Interstitial Mg in alpha-GeTe (space group R3m) was studied in HSE06 (remark: a further charge may be stable; a lower state may be missing; this method missed its lab check), where its max. stable charge state q equals 2 e and its lowest charge state that is stable equals 0.00 e.
Within r2SCAN with HSE06 band edges, As on Zr's site in HfZrO4 (space group P21) (an ordered alloy) (remark: this method missed its lab check) is found to have a max. stable charge state q of 1 e and a lowest charge state that is stable of -1 e.
Within HSE06, a Hf_Ga center in alpha-Ga2O3 (remark: a further charge may be stable; this method missed its lab check) is found to have a max. stable charge state q of 1 e and a lowest charge state that is stable of 0.00 e.
Within r2SCAN with HSE06 band edges, a C_i center in ordered Ge0.25Si0.75 (space group P-4m2, no. 115) (ordered alloy) (remark: a lower state may be missing; this method missed its lab check) is found to have a max. stable charge state q of 1 e.